Computed values

The (100) surface of NiAu2In (I4/mmm) (8.1 Å film) was studied in LDA (remark: doubtful: it includes the strain energy of another functional's geometry), where its E_surf equals 1.64 J m-2.